{"compound": "AlGaP2", "space_group": "P-4m2", "system": "-1% biaxial strain in the (001) plane", "method": "DFT-PBEsol", "average electron effective mass [m_0]": 0.35}
{"compound": "rhombohedral Ba2BiO6Ta", "space_group": "R-3, no. 148", "system": "+3% equibiaxial strain in (10-10), other strain components zero", "method": "DFT-PBEsol", "E_strain [meV/atom]": 22.03, "average in-plane normal stress (+ tensile, − compressive) [GPa]": 7.566}
{"compound": "LiVO2", "space_group": "I41/amd", "system": "+2.4% uniaxial strain along [110]", "method": "DFT-PBE", "density of states N(E) averaged over approximately E_F ± 0.4 eV [states/eV per atom]": 0.527, "maximum site-projected spin moment [Bohr magnetons]": 1.524, "E_strain [meV/atom]": 2.563, "uniaxial stress (tension positive) [GPa]": 3.874}
{"compound": "PdTe2", "system": "two-dimensional (2D) nanosheet, +1% in-plane biaxial strain", "method": "HSE06@PBE", "computed band gap [eV]": 1.83}
{"compound": "fluorite-type Al2Cu", "system": "under biaxial strain of +3% in the (001) plane", "method": "PET-OMat-S (machine-learned potential)", "minimum optical phonon frequency ω_min at the Γ point (imaginary modes negative) [cm-1]": 235.9}
{"compound": "tetragonal BaHf2O6Sr", "space_group": "P4/mmm, no. 123", "method": "DFT (r2SCAN)", "average electron effective mass [m_0]": 0.48}
{"compound": "trigonal NbReSe8W2", "space_group": "P3m1, no. 156", "method": "DFT-PBE", "magnetization M [Bohr magnetons per atom]": 0.04}
{"compound": "Zn3CdF8", "space_group": "Pm-3m", "method": "PET-MAD-S 1.6 (machine-learned potential)", "formation energy from the elements [eV/atom]": -2.47}